Sr3VN3 in Cmcm was studied in r2SCAN, where its gravimetric heat capacity at constant volume (298 K) equals 0.412 J/g·K.